| Compound | Symmetry | System | Method | Remark | Result |
|---|---|---|---|---|---|
| In3Al2N3As2 | Cm | neutral In vacancy (site 1 of 3), 30-atom cell | DFT-r2SCAN | - | largest atomic shift in the host crystal 0.577 Å |
| tetragonal Ru₂CuAl₃ intermetallic | No. 129 | - | DFT-r2SCAN | - | near-Fermi-level density of states (DOS, window half-width ≈ 0.4 eV) 0.306 states/eV per atom |
| triclinic SiO₂ | No. 1 | Br incorporated on the O sublattice (site 3 of 8), 1 out of 32 | DFT-HSE06 | - | computed energy separation between the highest filled and lowest empty states 3.075 eV; net spin magnetisation per cell 1 μ_B; maximum local spin moment 0.145 μ_B |
| orthorhombic RuAg₂Zn₅ intermetallic | No. 69 | neutral missing Ru atom, 32-atom supercell | PBEsol+DMFT | - | long-time d-shell moment in the paramagnet (maximum over sites) 0.114 μ_B; largest instantaneous d-shell moment m_inst 1.323 μ_B |
| AgAl5 | P-3m1 | Ni substituting for Al (site 1 of 3), 1 in 20 | DFT-r2SCAN | doubtful | near-Fermi-level density of states (DOS, window half-width ≈ 0.4 eV) 0.307 states/eV per atom |
| cubic IrCo₂Ga intermetallic | No. 216 | (1 1 0) slab, 4.1-Å-thick slab | PBEsol+SOC | - | net magnetization 0.96 μB per atom |
| BaMgS2 | Pnma | (001) surface, 20.7 Å film | rev-vdW-DF2 | doubtful: it includes the strain energy of another functional's geometry | surface energy 0.71 J/m² |
| rhombohedral NiIrGe₂Si₂ | No. 166 | Bi incorporated on the Ge sublattice, 1 out of 8 | BLYP | - | near-Fermi-level density of states (DOS, window half-width ≈ 0.4 eV) 0.327 states/eV per atom |
| rhombohedral InNiO₃ (indium nickel oxide) | No. 161 | (112̄0) slab, 10.4-Å-thick slab | DFT-PBEsol | - | surface energy 1.18 J/m² |
| monoclinic Al₄CdSb₄Se | No. 8 | - | DFT-PBEsol | - | a-axis length 7.529 Å; b lattice parameter 4.366 Å; cell length c 17.87 Å; theoretical density 4.490 g/cm^3; average nearest-neighbor distance ⟨dNN⟩ 2.617 Å; avg. distance from Sb to its 4 NNs 2.672 Å |
| rhombohedral Mn₂Co₄AlGe (manganese cobalt aluminum germanide) | No. 166 | - | DFT-PBEsol | - | near-Fermi-level density of states (DOS, window half-width ≈ 0.4 eV) 0.481 states/eV per atom; spin polarisation near the Fermi level 73.30 %; maximum local spin moment 2.779 μ_B |
| monoclinic AsS₂ | No. 5 | sheet, 3 monolayers | HISS | - | E_vac − E_CBM 3.28 eV |